AuCoO2 (space group P63/mmc, No. 194)
functional: r2SCAN+U
cv at 298 K: 0.253 J/g·K

Ba4CaSe5 (space group R-3m)
functional: r2SCAN+rVV10
cv at 298 K: 0.247 J/g·K

Cu4Te4Ti (space group I-42m, No. 121)
functional: r2SCAN
cv at 298 K: 0.264 J/g·K

Ag3BiTe3 (space group R-3, No. 148)
functional: r2SCAN+rVV10
cv at 298 K: 0.188 J/g·K

NaNdO8S2 (space group P-1, No. 2)
functional: r2SCAN
cv at 298 K: 0.553 J/g·K

CsCa(N3)3·H2O (space group P-1, No. 2)
functional: r2SCAN
cv at 298 K: 0.711 J/g·K

Mg6O8VZn (space group P4/mmm, No. 123)
functional: r2SCAN+U
cv at 298 K: 0.776 J/g·K

CrMn5O12 (space group C2/m, No. 12)
functional: r2SCAN+U+rVV10
cv at 298 K: 0.593 J/g·K